Q: What does DFT-r2SCAN give for a (0001)-oriented Ru3Re surface [P63/mmc] (4.3 Å slab) (remark: doubtful: it includes the strain energy of another functional's geometry)?
A: The γ_surf is 2.73 J/m2.

Task: estimate the DFT (LDA) result for I substituting for Te in CdI2-type TiTe2 (1 out of 18).
Answer: N(E) within ~0.4 eV of EF 0.524 states/eV per atom

Experimentally, CuCl (F-43m) has a = 5.416 Å (sphalerite, 298 K) and a density of 4.14 g/cm³ (γ, zincblende).
Task: estimate the DFT-PBE result for nantokite (CuCl).
Answer: a-axis length 5.425 Å, ρ 4.118 g/cc, mean nearest-neighbour (NN) spacing 2.349 Å and mean Cu–neighbor distance (4 nearest neighbors) 2.349 Å

Task: estimate the PBE0@PBE result for a (100)-oriented Cs2Se3 surface [Cmc21] (4.1 Å slab).
Answer: computed minimum direct energy gap 3.173 eV

When Pt (Fm-3m) is measured, the mean surface energy is 2.28 J/m² (at the melting point).
Task: estimate the DFT (LDA) result for a (001)-oriented Pt surface [Fm-3m] (7.9 Å slab) (remark: doubtful: it includes the strain energy of another functional's geometry).
Answer: γ_surf 2.43 J/m2

Q: What does DFT (LDA) give for a (11-20)-oriented CuCo surface [P-6m2] (8.6 Å slab)?
A: The vacuum work function is 4.63 eV.

Task: estimate the DFT-PBEsol result for the (110) surface of AgInTe2 [I-42d] (6.8 Å film).
Answer: IP 5.22 eV

Task: estimate the DFT-PBEsol result for a slab model of the (001) surface of ZnMgO2 (~11 Å thick, outermost Zn replaced by Hg).
Answer: vacuum work function 3.60 eV